formula	symmetry	case	theory	result
Te4 Ti3	P6_3/m, No. 176	-	r2SCAN	crystallographic density D_x 5.66 g/cm^3; E_hull (compound itself excluded from the hull) -23 meV per atom; atomization energy per atom 4.17 eV atom⁻¹; density of states at the Fermi level 0.45 per eV per atom
As1 Ta1 Te1	Immm, No. 71	(011) face	r²SCAN+rVV10	WF 4.95 eV
Al1 In3 P4	I-42m, No. 121	-	HSE06	formation energy -0.43 eV atom⁻¹
Sr2InTaO6	P21/c	-	r²SCAN+rVV10	K_0 166 GPa
Rh2Te3	R-3c	-	HSE06	calculated energy band gap 0.00 eV
Cu1 La3 S7 Si1	P6_3, No. 173	-	HSE06, with r²SCAN's spin-orbit correction	calculated absorber band gap in the cell 2.67 eV
aluminum monoselenide	R3m, No. 160	-	AFQMC on cohesion (against r²SCAN+rVV10)	AFQMC correction to E_coh -0.05 eV atom⁻¹
Mn3 Pd5	Cmmm, No. 65	-	r2SCAN	magnetic moment per atom 0.53 μ_B/atom
Ti2NbPd	P4/mmm	(001) surface	r2SCAN	WF 4.04 eV
Mn1 Si1 Zr1	Pnma, No. 62	-	r2SCAN	K_0 128 GPa
SrZrN2	R-3m	-	HSE06 under pressure (with r²SCAN's cells and pressures)	volume deformation potential a_V of the smallest direct HSE06 gap 1.88 eV
TiGeSi	Cmcm	-	PBEsol+DMFT at 600 K with a fixed double counting, paramagnetic	DMFT gap in the paramagnetic phase 0.0 eV; mass enhancement m*/m from DFT+DMFT 1.10; coefficient of the T-linear electronic heat capacity per formula unit in DMFT 2.0 mJ/(mol K²); DMFT instantaneous local magnetic moment 1.635 μ_B; long-lived local magnetic moment (DMFT) 0.10 μ_B